AlCu (No. 12), (110)-oriented surface, outer planes as cut: Cu/Al/Cu/Cu at depths of 0.0/0.4/0.6/1.0 Å, axes: 12.1 × 4.1 × 6.9 Å by r2SCAN+rVV10//rev-vdW-DF2 (remark: not checked against measurements) -> surface energy (at mid-range chemical potentials) 2.03 J/m²
a free-standing (001) film of 6 cation layers cut from brookite (Pbca) TiO2, indexed on a 9.2 × 5.4 × 5.1 Å cell, with 1 H2O taken up on each face per 50 Å² cell by LDA on r2SCAN+rVV10 geometries (remark: the same calculation in r2SCAN+rVV10 missed its lab check) -> surface energy (mean of both faces, relative to the crystal and free H2O at 0 K) 0.76 J/m², energy change from the bare film (per H2O taken up, negative if favorable) -1.760 eV